First-principles data

compound; space group; system; theory; remark; result
BiNiPd6; No. 123; ε = +2% along [001], all other strain components zero; PET-OMat-S (machine-learned potential); -; "energy relative to the unstrained cell 3.161 meV/atom; uniaxial stress, positive in tension 3.121 GPa"
KLiO2Zn; No. 12; +3.6% [001] uniaxial strain; DFT (PBEsol); -; "energy relative to the unstrained cell 4.397 meV/atom; uniaxial stress, positive in tension 3.601 GPa"
Heusler MnCo2Si; Fm-3m; +2.4% biaxial strain in the (001) plane, other dimensions held; PET-OMat-S (machine-learned potential); -; "energy relative to the unstrained cell 17.34 meV/atom; mean in-plane stress, positive in tension 9.785 GPa"
magnesium boronitride; No. 123; +1% [001] uniaxial strain; PET-OMat-S (machine-learned potential); -; "energy relative to the unstrained cell 0.680 meV/atom; uniaxial stress, positive in tension 2.007 GPa"
BiCl6V; No. 148; +2% [0001] uniaxial strain; DFT (r2SCAN); doubtful; energy relative to the unstrained cell 28.11 meV/atom
WTiIr2O8; Cmm2; +1% biaxial strain in the (100) plane, other dimensions held; DFT-LDA; -; "energy relative to the unstrained cell 4.449 meV/atom; mean in-plane stress, positive in tension 6.602 GPa"
α-trilithium nitride; -; (0001) plane strained biaxially by +1%; PET-OMAD-S (machine-learned potential); -; "energy relative to the unstrained cell 1.023 meV/atom; mean in-plane stress, positive in tension 1.318 GPa"
BiF6NS2; No. 65; applied [100]–[010] shear of +2.25%; r²SCAN+D3(BJ); -; "energy relative to the unstrained cell -0.130 meV/atom; shear stress -0.005 GPa"
tantalum diarsenide; No. 12; +1.5% [010] uniaxial strain; DFT (PBEsol); -; "energy relative to the unstrained cell 2.465 meV/atom; uniaxial stress, positive in tension 2.953 GPa"
Al4CuIrNi4; No. 8; +3% (100) biaxial strain, out-of-plane dimension fixed; PET-OMat-S (machine-learned potential); -; "energy relative to the unstrained cell 25.41 meV/atom; mean in-plane stress, positive in tension 10.17 GPa"
Ti3IrNi3Si5; R3m; +2% biaxial strain in the (0001) plane; PET-OMat-S (machine-learned potential); -; "energy relative to the unstrained cell 6.959 meV/atom; mean in-plane stress, positive in tension 3.520 GPa"
B6CNa; No. 38; (001) plane strained biaxially by +1%; MACE-MPA-0 (machine-learned potential); -; "energy relative to the unstrained cell 2.060 meV/atom; mean in-plane stress, positive in tension 4.044 GPa"
Co3Cr2Ir3; No. 69; +1.5% [100] uniaxial strain; SevenNet-l3i5 (machine-learned potential); -; "energy relative to the unstrained cell 0.876 meV/atom; uniaxial stress, positive in tension 1.559 GPa"
Zr2CrAg; P4/mmm; +2% biaxial strain in the (001) plane; DFT (r2SCAN); doubtful; energy relative to the unstrained cell 4.417 meV/atom
ordered GeS1.5Te0.5; -; atomically thin sheet, +0.8% in-plane biaxial strain; DFT (r2SCAN); doubtful; energy relative to the unstrained cell 1.267 meV/atom
ordered In4.5Ga0.5Pb; No. 123; (010) plane strained biaxially by +1%; DFT (r2SCAN); doubtful: the k-mesh, or the interpolation on it, may be too coarse; "energy relative to the unstrained cell 1.003 meV/atom; mean in-plane stress, positive in tension 0.511 GPa"